Simulation summary

| Crystal | Method | Remark | Nearest-neighbor Ta-Ta distance (shortest) [angstrom] |
|---|---|---|---|
| Σ41 (338)[1-10] symmetric tilt grain boundary in bcc Ta | r2SCAN meta-GGA | may depend on the cell's size | 2.54 |